GGA-PBEsol run on RbKMgO₂ (I4mm, no. 107) finished: formation energy = -1.37 eV/atom
r2SCAN+rVV10 run on W₃Te₅O (Cm, no. 8) finished: formation energy = -0.31 eV/atom
GGA-PBEsol run on CoIn₂ (P4/mmm, no. 123) finished: formation energy = -0.02 eV/atom
DFT-LDA run on Ge₉C₅ (R3m, no. 160) (remark: doubtful: it includes the strain energy of another functional's geometry) finished: formation energy = 0.47 eV/atom
GGA-PBEsol run on Nb₆PdRh (Pm3̄, no. 200) finished: formation energy = -0.23 eV/atom
HSE run on In3GaAs4 (R3m) (remark: doubtful: it includes the strain energy of another functional's geometry) finished: formation energy = -0.36 eV/atom
GGA-PBEsol run on Co₃IrGeSi₃ (R3, no. 146) finished: formation energy = -0.58 eV/atom
r2SCAN+D3(BJ) run on Ca₂SiGeO₆ (Fm3̄m, no. 225) finished: formation energy = -2.83 eV/atom